{"compound": "ordered Mg0.25Hg0.25Zn0.25Cd0.25Te", "space_group": "Cm, #8", "system": "under biaxial strain of -3% in the (010) plane", "method": "r2SCAN", "strain-induced change in total energy [meV atom⁻¹]": 11.89, "average in-plane stress (tensile positive) [GPa]": -1.820}